Task: estimate the r²SCAN+U result for Ca2Mn(PO4)2·2H2O (space group #2).
Answer: rms displacement of O along the a axis at 298 K 0.093 Å, root mean square displacement (RMSD) of O along the crystallographic b axis at 298 K 0.096 Å and rms displacement of O along c at 298 K 0.093 Å

Task: estimate the r2SCAN meta-GGA result for Mg2ZnMoN4 (space group I-42m).
Answer: rms displacement of N along c at 298 K 0.076 Å and N RMS displacement ⊥ c at 298 K 0.073 Å

Q: What does r²SCAN+U give for SrMgCr(PO4)2 (space group #2)?
A: The rms displacement of O along the a axis at 298 K is 0.094 Å, the root mean square displacement (RMSD) of O along the crystallographic b axis at 298 K is 0.087 Å and the rms displacement of O along c at 298 K is 0.097 Å.

Q: What does r²SCAN+U give for Ca3Mn2Si4O14 (space group #15)?
A: The rms displacement of Ca along the a axis at 298 K is 0.113 Å, the root mean square displacement (RMSD) of Ca along the crystallographic b axis at 298 K is 0.093 Å, the rms displacement of Ca along c at 298 K is 0.088 Å, the rms displacement of Mn along the a axis at 298 K is 0.068 Å, the root mean square displacement (RMSD) of Mn along the crystallographic b axis at 298 K is 0.075 Å and the rms displacement of Mn along c at 298 K is 0.068 Å.